| Compound | Case | Theory | Remark | Result |
|---|---|---|---|---|
| bare Ag(111) | Cl atom (in Cl4Mo; bonded to Mo, and to Ag of the surface; one of 3 alike) of the adsorbed product of the step MoCl5 → MoCl4* + Cl*, coverage 0.87 per nm² | r2SCAN ΔSCF on r2SCAN+rVV10 geometries | its lab check passed, but had no case like this; may be in another magnetic state; the product may have lower forms; may include a change of magnetic state | Cl 2p3/2 core-level binding energy relative to EF (calibrated against one experimental peak) 196.45 eV |
| non-crystalline HfO2 carrying 6.7 fluorine atoms per nm² of surface | Cl atom (bonded to Hf, and to Hf of the surface) of intact adsorbed HfCl4, coverage 0.84 per nm² | PBEsol ΔSCF on r2SCAN+rVV10 geometries | its lab check passed, but had no case like this; one small patch, and a learned potential made the glass; the surface is metastable, as it has a lower form; a bond of the surface opens | Cl 2p3/2 core-level binding energy (CLBE, from the surface's pre-adsorption vacuum level, aligned to one measured peak) 204.17 eV |
| hydroxylated rutile SnO2(110), with 4.7 terminal OH and 4.7 bridging OH per nm² | Cl atom (in Cl3Ti; bonded to Ti; accepting 2 H bonds from O) of the adsorbed product of the step O-H* + TiCl4 → O-TiCl3* + HCl, coverage 0.78 per nm² | PBEsol ΔSCF on r2SCAN+rVV10 geometries | its lab check passed, but had no case like this; the product may have lower forms | Cl 2p3/2 core-level binding energy (CLBE, from the surface's pre-adsorption vacuum level, aligned to one measured peak) 203.70 eV |
| β-Si3N4(10-10) slab terminated by 4.5 NH2 and 4.5 NH per square nanometer of surface | Cl atom (bonded to B; accepting 2 H bonds from N; one of 3 alike) of intact adsorbed BCl3, coverage 0.76 per nm² | r2SCAN ΔSCF on r2SCAN+rVV10 geometries | its lab check passed, but had no case like this | Cl 2p3/2 core-level binding energy (CLBE, from the surface's pre-adsorption vacuum level, aligned to one measured peak) 203.62 eV |
| bare bixbyite In2O3(111) | Cl atom (in Cl2HSi; bonded to Si; Cl-Si 2.02 Å) of reacted SiHCl3 (split into Cl2HSi (on O) and Cl (on In)), coverage 0.56 per nm² | PBEsol ΔSCF on r2SCAN+rVV10 geometries | its lab check passed, but had no case like this; other products may be lower | Cl 2p3/2 core-level binding energy (CLBE, from the surface's pre-adsorption vacuum level, aligned to one measured peak) 205.61 eV |
| bare Co(0001) surface | Cl atom (in AlCl2; bonded to Al, and to 3 Co of the surface) of the adsorbed product of the step AlCl3 → AlCl2* + Cl*, coverage 1.19 per nm² | r2SCAN ΔSCF on r2SCAN+rVV10 geometries | its lab check passed, but had no case like this; the product may have lower forms | Cl 2p3/2 core-level binding energy relative to EF (calibrated against one experimental peak) 199.10 eV |
| clean (110) surface of GaAs | Cl atom (bonded to Al, and to Ga of the surface) of intact adsorbed AlMe2Cl, coverage 0.74 per nm² | HSE06 ΔSCF on r2SCAN+rVV10 geometries | its lab check passed, but had no case like this | Cl 2p3/2 core-level binding energy (CLBE, from the surface's pre-adsorption vacuum level, aligned to one measured peak) 203.98 eV |
| hydroxylated α-Al2O3(0001) surface with 5.1 terminal and 5.1 bridging OH groups per nm² | Cl atom (bonded to Hf; accepting an H bond from O; one of 2 alike) of intact adsorbed HfCl4, coverage 0.73 per nm² | PBEsol ΔSCF on r2SCAN+rVV10 geometries | its lab check passed, but had no case like this; a bond of the surface opens | Cl 2p3/2 core-level binding energy (CLBE, from the surface's pre-adsorption vacuum level, aligned to one measured peak) 204.80 eV |
| clean (110) surface of InAs | Cl atom (bonded to In of the surface) of the adsorbed product of the step HfCl4 → HfCl3* + Cl*, coverage 0.64 per nm² | HSE06 ΔSCF on r2SCAN+rVV10 geometries | its lab check passed, but had no case like this; the product may have lower forms | Cl 2p3/2 core-level binding energy (CLBE, from the surface's pre-adsorption vacuum level, aligned to one measured peak) 202.35 eV |
| OH-terminated m-ZrO2(-111) (4.5 bridging OH nm⁻²) | Cl atom (bonded to Cl, and to Zr of the surface; accepting an H bond from O) of intact adsorbed Cl2, coverage 0.75 per nm² | HSE06 ΔSCF on r2SCAN+rVV10 geometries | its lab check passed, but had no case like this; at best metastable, as a reacted form is lower; a bond of the surface opens; less sure, as electrons probably drifted into a level that the hole pulls down | Cl 2p3/2 core-level binding energy (CLBE, from the surface's pre-adsorption vacuum level, aligned to one measured peak) 203.35 eV |
| bare Rh(111) surface | Cl atom (bonded to Ga) of intact adsorbed GaCl3, coverage 1.01 per nm² | r2SCAN ΔSCF on r2SCAN+rVV10 geometries | its lab check passed, but had no case like this; at best metastable, as a reacted form is lower; a charge-transfer final state, so the main line may lie higher | Cl 2p3/2 core-level binding energy relative to EF (calibrated against one experimental peak) 197.92 eV |
| bare W(110) surface | Cl atom (bonded to 3 W of the surface; one of 2 alike) of the adsorbed product of the step WCl4* → WCl3* + Cl* (earlier: WCl5 dissociates at its bond to Cl), coverage 0.88 per nm² | r2SCAN ΔSCF on r2SCAN+rVV10 geometries | its lab check passed, but had no case like this; the product may have lower forms | Cl 2p3/2 core-level binding energy relative to EF (calibrated against one experimental peak) 199.59 eV |
| α-cristobalite SiO2(101) with 4.9 single silanols per nm² | Cl atom (in Cl2H2O2V; bonded to V; accepting an H bond from O) of the adsorbed product of the step O-VOCl2* + H2O → O-VCl2(OH)2* (earlier: VOCl3 binds at O-H and loses Cl as HCl), coverage 0.61 per nm² | HSE06 ΔSCF on r2SCAN+rVV10 geometries | its lab check passed, but had no case like this; the product may have lower forms | Cl 2p3/2 core-level binding energy (CLBE, from the surface's pre-adsorption vacuum level, aligned to one measured peak) 204.22 eV |
| bare Al(111) surface | Cl atom (bonded to Al of the surface) of the adsorbed product of the step AlCl3 → AlCl2* + Cl*, coverage 0.91 per nm² | PBEsol ΔSCF on r2SCAN+rVV10 geometries | its lab check passed, but had no case like this; the product may have lower forms | Cl 2p3/2 core-level binding energy relative to EF (calibrated against one experimental peak) 198.14 eV |
| clean Si-Co-Si trilayer-terminated CoSi2(111) | Cl atom (bonded to Si and Co of the surface) of reacted PCl3 (split into P (on Co and Si), 2 × Cl (on Si) and Cl (on Co and Si)), coverage 0.91 per nm² | RPBE ΔSCF on r2SCAN+rVV10 geometries | its lab check passed, but had no case like this; other products may be lower | Cl 2p3/2 core-level binding energy relative to EF (calibrated against one experimental peak) 199.15 eV |
| clean (10-10) surface of GaN | Cl atom (bonded to 2 Ga of the surface) of reacted Si2Cl6 (split into Cl4Si2 (on Ga and N) and 2 × Cl (on Ga)), coverage 1.01 per nm² | PBEsol ΔSCF on r2SCAN+rVV10 geometries | its lab check passed, but had no case like this; other products may be lower | Cl 2p3/2 core-level binding energy (CLBE, from the surface's pre-adsorption vacuum level, aligned to one measured peak) 204.03 eV |
| bare cubic TaN(100), distorted | Cl atom (bonded to Al, and to Ta of the surface) of intact adsorbed AlMe2Cl, coverage 0.65 per nm² | r2SCAN ΔSCF on r2SCAN+rVV10 geometries | its lab check passed, but had no case like this; the thin slab distorts; the surface is metastable, as it has a lower form; the slab is probably too thin, so it may be 0.4 eV off | Cl 2p3/2 core-level binding energy relative to EF (calibrated against one experimental peak) 200.28 eV |
| bare Ru(0001) | Cl atom (bonded to Si, and to Ru of the surface; one of 2 alike) of intact adsorbed SiMe2Cl2, coverage 0.99 per nm² | PBEsol ΔSCF on r2SCAN+rVV10 geometries | its lab check passed, but had no case like this; at best metastable, as a reacted form is lower | Cl 2p3/2 core-level binding energy relative to EF (calibrated against one experimental peak) 200.20 eV |
| fluorinated wurtzite ZnO(10-10), with 11.9 F per nm² | Cl atom (bonded to 2 Zn of the surface) of reacted AlCl3 (split into AlCl2 (on F and O) and Cl (on Zn)), coverage 0.75 per nm² | PBEsol ΔSCF on r2SCAN+rVV10 geometries | its lab check passed, but had no case like this; the surface is metastable, as it has a lower form; other products may be lower | Cl 2p3/2 core-level binding energy (CLBE, from the surface's pre-adsorption vacuum level, aligned to one measured peak) 205.48 eV |
| bare Cu(111) | Cl atom (in BCl2; bonded to B, and to Cu of the surface) of the adsorbed product of the step BCl3 → BCl2* + Cl*, coverage 1.14 per nm² | r2SCAN ΔSCF on r2SCAN+rVV10 geometries | its lab check passed, but had no case like this; the product may have lower forms | Cl 2p3/2 core-level binding energy relative to EF (calibrated against one experimental peak) 199.09 eV |
| bare zinc-blende ZnS(110) | Cl atom (bonded to Mo; one of 2 alike) of intact adsorbed MoO2Cl2, coverage 0.82 per nm² | r2SCAN ΔSCF on r2SCAN+rVV10 geometries | its lab check passed, but had no case like this; less sure, as electrons probably drifted into a level that the hole pulls down | Cl 2p3/2 core-level binding energy (CLBE, from the surface's pre-adsorption vacuum level, aligned to one measured peak) 204.31 eV |
| bare Ir(111) | Cl atom (bonded to Si) of intact adsorbed SiMe2Cl2, coverage 0.98 per nm² | RPBE ΔSCF on r2SCAN+rVV10 geometries | its lab check passed, but had no case like this; at best metastable, as a reacted form is lower; the hole is probably overscreened in this small cell; a charge-transfer final state, so the main line may lie higher | Cl 2p3/2 core-level binding energy relative to EF (calibrated against one experimental peak) 199.87 eV |
| Ge(100)-p(2×2) (clean, buckled dimers) | Cl atom (bonded to Ge of the surface) of the adsorbed product of the step ZrCl4 → ZrCl3* + Cl*, coverage 0.78 per nm² | PBEsol ΔSCF on r2SCAN+rVV10 geometries | its lab check passed, but had no case like this; the product may have lower forms | Cl 2p3/2 core-level binding energy (CLBE, from the surface's pre-adsorption vacuum level, aligned to one measured peak) 203.02 eV |
| bare Pt(111) surface | Cl atom (in Cl3Si; bonded to Si; one of 2 alike) of reacted SiHCl3 (split into Cl3Si (on Pt) and H (on Pt)), coverage 0.94 per nm² | RPBE ΔSCF on r2SCAN+rVV10 geometries | its lab check passed, but had no case like this; other products may be lower | Cl 2p3/2 core-level binding energy relative to EF (calibrated against one experimental peak) 198.82 eV |
| hydroxylated (0001) slab of hexagonal La2O3 (OH coverage: 10.0 nm⁻²) | Cl atom (bonded to 2 La of the surface; accepting 2 H bonds from O) of reacted HCl (split into Cl (on La) and H (on O)), coverage 0.83 per nm² | HSE06 ΔSCF on r2SCAN+rVV10 geometries | its lab check passed, but had no case like this; one of several forms of this termination; the surface is metastable, as it has a lower form; other products may be lower; a little less sure, as it converged slowly | Cl 2p3/2 core-level binding energy (CLBE, from the surface's pre-adsorption vacuum level, aligned to one measured peak) 201.68 eV |
| bare C54-TiSi2(001) | Cl atom (bonded to Ti of the surface; one of 3 alike) of reacted WCl6 (split into Cl3W (on Si and Ti) and 3 × Cl (on Ti)), coverage 0.64 per nm² | PBEsol ΔSCF on r2SCAN+rVV10 geometries | its lab check passed, but had no case like this; the thin slab distorts; the surface is metastable, as it has a lower form; other products may be lower | Cl 2p3/2 core-level binding energy relative to EF (calibrated against one experimental peak) 197.94 eV |
| bare Cu2O(111) | Cl atom (in Cl4Si2; bonded to Si; one of 3 alike) of reacted Si2Cl6 (split into Cl4Si2 (on Cu and O) and 2 × Cl (on Cu)), coverage 0.81 per nm² | r2SCAN ΔSCF on r2SCAN+rVV10 geometries | its lab check passed, but had no case like this; another termination may be more stable; the surface is metastable, as it has a lower form; other products may be lower | Cl 2p3/2 core-level binding energy (CLBE, from the surface's pre-adsorption vacuum level, aligned to one measured peak) 204.84 eV |
| clean (110) surface of In0.5Ga0.5As | Cl atom (bonded to In of the surface) of reacted Cl2 (split into Cl (on In) and Cl (on As)), coverage 0.69 per nm² | PBEsol ΔSCF on r2SCAN+rVV10 geometries | its lab check passed, but had no case like this; the alloy is an ordered stand-in; other products may be lower | Cl 2p3/2 core-level binding energy (CLBE, from the surface's pre-adsorption vacuum level, aligned to one measured peak) 202.51 eV |
| NH2-, OH- and NH-terminated amorphous Si2N2O (1.7, 3.4 and 3.4 per nm², respectively) | Cl atom (bonded to Hf; one of 4 alike) of intact adsorbed HfCl4, coverage 0.85 per nm² | HSE06 ΔSCF on r2SCAN+rVV10 geometries | its lab check passed, but had no case like this; one small patch, and a learned potential made the glass; the surface is metastable, as it has a lower form | Cl 2p3/2 core-level binding energy (CLBE, from the surface's pre-adsorption vacuum level, aligned to one measured peak) 203.64 eV |
| Si0.5Ge0.5(100) slab with one Si-bound OH and one Ge-bound H per dimer, alternating between the two sides of the row | Cl atom (bonded to B; one of 3 alike) of intact adsorbed BCl3, coverage 0.82 per nm² | HSE06 ΔSCF on r2SCAN+rVV10 geometries | its lab check passed, but had no case like this; one random arrangement of the alloy | Cl 2p3/2 core-level binding energy (CLBE, from the surface's pre-adsorption vacuum level, aligned to one measured peak) 203.82 eV |
| bare InP(110) | Cl atom (bonded to In of the surface) of reacted Si2Cl6 (split into Cl5Si2 (on P) and Cl (on In)), coverage 0.68 per nm² | HSE06 ΔSCF on r2SCAN+rVV10 geometries | its lab check passed, but had no case like this; other products may be lower | Cl 2p3/2 core-level binding energy (CLBE, from the surface's pre-adsorption vacuum level, aligned to one measured peak) 202.56 eV |
| bare r-TiO2(110) (rutile phase) | Cl atom (in Cl3Si; bonded to Si, and to Ti of the surface; Cl-Si 2.18 Å, Cl-surface Ti 2.66 Å) of the adsorbed product of the step Si2Cl6 → SiCl3* + SiCl3* (SiCl3 = trichlorosilyl), coverage 0.87 per nm² | HSE06 ΔSCF on r2SCAN+rVV10 geometries | its lab check passed, but had no case like this; the product may have lower forms | Cl 2p3/2 core-level binding energy (CLBE, from the surface's pre-adsorption vacuum level, aligned to one measured peak) 204.75 eV |